Simulation summary

When FrLiMgI<sub>4</sub> [I222] (compare: mixture) is calculated with LDA against the same mixture, the formation energy with respect to competing phases (LDA) is 44 meV/atom.
When LaZn2Ga2 [I4/mmm] (compare: mixture) is calculated with LDA against the same mixture, the formation energy with respect to competing phases (LDA) is -21 meV/atom.
When Lu<sub>3</sub>Pt<sub>5</sub>Al<sub>6</sub> [Immm] (compare: mixture) is calculated with LDA against the same mixture, the formation energy with respect to competing phases (LDA) is -9 meV/atom.
We ran LDA against the same mixture on Li<sub>4</sub>In [R-3m] (compare: mixture) and found that its formation energy with respect to competing phases (LDA) is 4 meV/atom.